Formula  Case  Functional  Remark  Log10 of the zero-point-corrected reverse rate per second (at 125 °C)  Log10 of the zero-point-corrected reverse rate per second (at 400 °C)
threefold-coordinated Ge with two Si and one Ge neighbours and an unpaired dangling bond, near SiO2 on relaxed Si0.25Ge0.75(001)  1.4 Å into the Si0.25Ge0.75 from interface 1, total charge 0, reaction: Ge• + NH3 → Ge-NH2 + H  RPBE + transition-state theory with a kT/h prefactor  one path at one site in one model; the released atom ends up bonded, not free; an end point may not be fully relaxed; the products have a lower arrangement; not checked against measurements  7.1  9.7
ordinary bond between two Si atoms near the SiO2/Si(001) boundary in model 2  1.9 Å into the Si from interface 1, total charge 0, reaction: Si-Si + HF → Si-F + H-Si  r²SCAN+rVV10 + transition-state theory with a kT/h prefactor  one path at one site in one model; an end point may not be fully relaxed; not checked against measurements  -15.8  -3.8
O monovacancy near the interface of Al2O3-capped, As-terminated In0.5Ga0.5As(001)  1.8 Å into the amorphous Al2O3 from interface 1, the upper As-terminated (001) face of In0.5Ga0.5As against Al2O3, total charge +2, reaction: H in the O vacancy + H on a nearby anion → the vacancy + H2  r²SCAN + transition-state theory with a kT/h prefactor  one path at one site in one model; the H2 is bound to the site; not checked against measurements  9.0  10.8
near-interface O vacancy in a-SiO2/β-Ga2O3(-201)  1.7 Å into the β-Ga2O3 from interface 1, total charge +2, reaction: H in the O vacancy + H on a nearby anion → the vacancy + H2  HISS + transition-state theory with a kT/h prefactor  one path at one site in one model; not checked against measurements  5.8  8.9
three-coordinated Si defect (2 × Si, 1 × O neighbors) near the interface of Si(001) with HfSiO4  0.7 Å into the Si from interface 1, the upper (001) face of Si against HfSiO4, total charge 0, reaction: Si-H + HCl → Si-Cl + H2  r²SCAN + transition-state theory with a kT/h prefactor  one path at one site in one model; the products have a lower arrangement; not checked against measurements  -5.6  2.2
an In dangling bond (backed by two P and one O) near the interface of Al2O3 on In-terminated InP(001)  0.4 Å into the InP from interface 2, the lower cation-terminated (001) face of InP against Al2O3, total charge 0, reaction: In-H + H′2 → In-H′ + HH′  r²SCAN+rVV10 + transition-state theory with a kT/h prefactor  one path at one site in one model; the products have a lower arrangement; not checked against measurements  8.2  10.4
Si3≡C• adatom over a second-layer C near the polar-face SiO2/4H-SiC interface  0.5 Å into the amorphous SiO2 from interface 1, the Si face, (0001), of 4H-SiC against SiO2, total charge 0, reaction: among the atoms of C• + H2O, a step that breaks Si-C and O-H and forms C-H  r²SCAN+rVV10 + transition-state theory with a kT/h prefactor  one path at one site in one model; a more direct path may be much lower; not checked against measurements  -28.9  -11.6
V_O near the orthorhombic HfO2(100)/amorphous SiO2 interface  1.9 Å into the amorphous SiO2 from interface 1, total charge 0, reaction: Si-Si + H2 → Si-H + H-Si  RPBE + transition-state theory with a kT/h prefactor  one path at one site in one model; may include a change elsewhere in the stack; the products have a lower arrangement; not checked against measurements  -8.2  0.7